Simulation summary

* vanadium platinum selenide VPtSe4 (space group C2/m, monoclinic), 2D form, 1-layer: r²SCAN+D3(BJ) net magnetization 0.17 μB per atom
* Ba2Sn2S5O (space group I4/mmm, tetragonal): SevenNet-l3i5 (machine-learned potential) ΔEf -1.13 eV/atom
* Ta4C2SiGe (space group P-6m2), neutral C vacancy, 32-atom cell, from the pure elements: PBEsol energy of formation 2.15 eV
* strontium manganese fluoride SrMn2F6 (space group P-31m, trigonal), (10-11) face, film thickness 3.5 Å: HISS ionization energy 7.32 eV